compound  space group  functional  result
NiCaAs  P6$_{3}$/mmc  r²SCAN  spectral width of the transparent region above the lowest plasmon frequency 0.00 eV; photon-energy span of the hyperbolic band 0.34 eV; chroma in the L*a*b* color space 6; perceptual lightness L* 70; a* 6; CIELAB b* 1
RaTeI  P4bm  r²SCAN  theoretical smallest valence-to-conduction band separation at the same k-point 1.23 eV